elementary step H₂O₂* → OOH* + H* on CH₂CHCH₂-covered Ir(111) with 2.9 preadsorbed CH₂CHCH₂ per nm², A = 1.03 nm²; harmonic transition-state theory on rev-vdW-DF2 (remark: this method missed its lab check on clean surfaces' barriers; an adsorbed state may be short-lived); log10 of the backward rate constant in s⁻¹ (300 °C, per site at unit coverages) 7.4
the reaction Mo(C6H6)2* → Mo(cyclo[CCHCHCHCHCH])(C6H6)* + H* on Mo(110); harmonic transition-state theory on RPBE//rev-vdW-DF2 (remark: an adsorbate's ring lies on the surface, and has nearly left its metal); log10 of the backward rate constant in s⁻¹ (300 °C, per site at unit coverages) -14.4